compound & system & theory & magnetic moment within the Mg's atomic spheres (at 5.62 fs) [μB] & magnetic moment within the Mg's atomic spheres (at 10.74 fs) [μB] & magnetic moment within the Mg's atomic spheres (at 16.34 fs) [μB] & magnetic moment within the Mg's atomic spheres (at 22.65 fs) [μB] & magnetic moment within the Mg's atomic spheres (at 29.8 fs) [μB] & magnetic moment within the Mg's atomic spheres (at 39.22 fs) [μB] \\
\hline
bare MgO(100) & recoil ejection of Mg from the surface, kick 25° from the outward normal at a random open azimuth to the Mg atom, which has 5 Mg-O bonds to the surface and lies 0.04 Å below the highest atom, 1.41 nm² cell at 0 K, one trajectory after a recoil of 16.2 eV & r2SCAN molecular dynamics & 0.00 & 0.00 & 0.00 & 0.08 & 0.15 & 0.18 \\